Calculated properties

## wurtzite AlN, O_{i} defect, in the lowest form on its migration path
DFT (PBEsol) results
remark: not checked against measurements
relaxation volume for q = -2, EF at the VBM: 10.2 Å3
relaxation volume in charge state -2 with the Fermi level at the conduction band minimum: -3.0 Å3

## SrHgPb (P63mc), r2SCAN structure
r2SCAN + Boltzmann transport with a constant relaxation time results
remark: this method missed its lab check on Hall coefficients for a constant mean free path
normal Hall coefficient at 295 K (low field along a, negative for n-type conduction): -38.2 ×10⁻¹⁰ m³/C
295 K low-field ordinary Hall coefficient (B along c, electrons negative, holes positive): -88.5 ×10⁻¹⁰ m³/C
ordinary RH at 295 K (low-field limit, directional average, negative if electron-like): -55.0 ×10⁻¹⁰ m³/C